Simulation summary

formula	symmetry	case	method	result
hexagonal Ni3Sn	-	-	BEEF-vdW	density of states within about 0.2 eV of the Fermi energy 0.633 states/eV per atom
Au2CuAl	P4/mmm	-	PET-OMAD-S (machine-learned potential)	G_VRH 27.68 GPa; isotropic Young's modulus in the Voigt–Reuss–Hill (VRH) scheme 77.94 GPa; c11 197.4 GPa; c12 91.49 GPa; c13 136.0 GPa; c33 148.1 GPa
Al4PAs3	R3m	-	PET-OMAD-S (machine-learned potential)	G_VRH 36.94 GPa; isotropic Young's modulus in the Voigt–Reuss–Hill (VRH) scheme 94.42 GPa; c11 128.3 GPa; c12 46.94 GPa; c13 37.85 GPa; c33 136.5 GPa
LuWO4	P2/c	at 15 GPa	r2SCAN+SOC	density of states within about 0.4 eV of the Fermi energy 0.421 states/eV per atom